DFT results

MoSiW in R3m was studied in PBEsol (remark: doubtful: the cell is unstable against strain in DFT), where its c$_{11}$ equals 225.5 GPa, its c$_{12}$ equals 282.3 GPa, its c$_{13}$ equals 215.1 GPa, its c$_{33}$ equals 346.7 GPa and its c$_{44}$ equals 9.53 GPa.
Within PBEsol, cristobalite-type BO$_{4}$P in I$\bar{4}$ is found to have a CBM effective mass of 0.58 m_e.
MgGeO2 in R-3m was studied in LDA+U, where its volume per atom equals 11 Å^3/atom.
As measured, H3La (Fm-3m) has an optical gap of 1.87 eV. Within HSE06, fcc H$_{3}$La is found to have a theoretical bandgap of 0.3 eV.
Within PET-OMAD-S (machine-learned potential), Heusler HfNi$_{2}$Sn (remark: without LO-TO splitting) is found to have a highest optical phonon frequency at Γ of 173 1/cm.
Mg$_{2}$N$_{2}$Pb in P$\bar{3}$m1 (with the lattice vectors of CaMg$_{2}$N$_{2}$) was studied in r2SCAN (remark: without LO-TO splitting), where its highest optical phonon frequency at Γ equals 537 1/cm.
Nowotny–Juza LiPZn (at p = 4 GPa) was studied in LDA (VWN), where its m$_{h}$* (harmonic average over directions) equals 0.220 m_e.
Within r2SCAN, B2 PdCu in Pm-3m (remark: doubtful) is found to have a density of states within about 0.2 eV of the Fermi energy of 0.569 states/eV per atom.
Within PET-OMAD-S (machine-learned potential), BiIn$_{4}$P$_{3}$ in I$\bar{4}$2m is found to have an incompressibility of 53 GPa.
Within r2SCANh, C$_{2}$SiTi in R3m is found to have a theoretical bandgap of 2.1 eV.
CdTe$_{2}$Zn in P$\bar{4}$m2 was studied in PBEsol, where its m$_{h}$* (harmonic average over directions) equals 0.156 m_e, its arithmetic mean of the Voigt and Reuss shear moduli equals 18.07 GPa, its Young's modulus (Voigt–Reuss–Hill average) equals 47.89 GPa, its c$_{11}$ equals 74.08 GPa and its c$_{12}$ equals 24.45 GPa.
CdGaInTe$_{4}$ in I$\bar{4}$ was studied in LDA, where its c$_{33}$ equals 49.88 GPa, its c$_{44}$ equals 24.76 GPa, its ω$_{max}$(Γ) of the simulation cell equals 218.9 1/cm, its ν (Hill average) equals 0.274, its polycrystalline longitudinal sound velocity equals 3.139 km s⁻¹ and its transverse wave speed c$_{T}$ in a polycrystalline solid equals 1.751 km s⁻¹.